First-principles data

Task: estimate the r2SCAN+rVV10 result for an unsupported 5-cation-layer HfO2 (111) slab cleaved from the centrosymmetric orthorhombic Pbcn phase (H2O adsorbed on both surfaces at 2 per 48 Å² each, indexed to lattice parameters 4.9, 5.7 and 5.2 Å) (remark: the same calculation in HSE06 missed its lab check; sensitive to the arrangement of H; the k-mesh can miss a band edge).
Answer: ionisation energy (from the bulk band edge, mean of both faces) 7.76 eV

Task: estimate the one-shot HSE06 on r2SCAN+rVV10 orbitals and geometries result for a substrate-free ZrO2 film with a thickness of 16 cation layers, cut parallel to the (110) plane of the polar Pca21 crystal (uncapped clean surfaces, c-axis polar) (remark: this method missed its lab check; the k-mesh can miss a band edge).
Answer: ionisation energy (from the bulk band edge, mean of both faces) 6.85 eV

Q: What does r2SCAN+rVV10 give for a substrate-free Hf0.5Zr0.5O2 film with a thickness of 8 cation layers, cut parallel to the (101) plane of the polar Pca21 crystal (c-axis polarization, alternating hafnium and zirconium planes, uptake of 1 OH⁻ per 37 Å² on the positive face and as many H⁺ on the negative face) (remark: the same calculation in HSE06 missed its lab check; sensitive to the arrangement of H; the k-mesh can miss a band edge)?
A: The ionisation energy (from the bulk band edge, polarization's positive face) is 6.28 eV and the ionisation energy (from the bulk band edge, polarization's negative face) is 6.13 eV.